Simulation summary

formula & symmetry & functional & remark & surface energy [J m⁻²] \\
\hline
(1 1 0)-oriented Ag₂CuSnS₄ surface & I-42m, No. 121 & r2SCAN+rVV10 & - & 0.56 \\
(0 1 0)-oriented Hf₂TaC₂ surface & C2/c, No. 15 & r2SCAN & - & 2.79 \\
(0001)-oriented Ti₃ZnC₂ MAX phase surface & - & r2SCAN & - & 1.77 \\
(1 1 1)-oriented NaAlP₂S₆ surface & Fdd2, No. 43 & r2SCAN & may be polar & 0.26 \\
(11-20)-oriented palmierite-type barium orthovanadate surface & - & r2SCAN+rVV10 & - & 0.85 \\
(10-14)-oriented La₂NiCoO₆ surface & R-3, No. 148 & r2SCAN & - & 1.27 \\
(1 2 3)-oriented CuAlSnSe₄ surface & I-4, No. 82 & r2SCAN+rVV10 & may be polar & 0.66 \\
(3 1 0)-oriented cubic perovskite lanthanum aluminium oxide surface & - & r2SCAN & - & 1.80 \\